crystal & system & functional & remark & ¹¹⁵In C_Q [MHz] & quadrupole asymmetry parameter η \\
\hline
amorphous form of InGaZnO$_{4}$ & In atom (bonded to 6 O; 3.57 Å from the defect) at an O vacancy holding one H (charge -1; as H on metal; the missing O was bonded to 1 In and 3 Ga; nearest metals Ga at 2.0 Å, Ga at 2.2 Å, Ga at 2.5 Å, In at 2.5 Å and In at 2.9 Å) & r²SCAN & such values missed their lab check, which had only other elements; a learned potential made the glass; metals trap two of the electrons, and in HSE06 such forms are almost never as stable as charge +1 & 211 & 0.44 \\